- Cu6NiZn in P4/mmm: DFT-HSE06 theoretical energy band gap 0.0 eV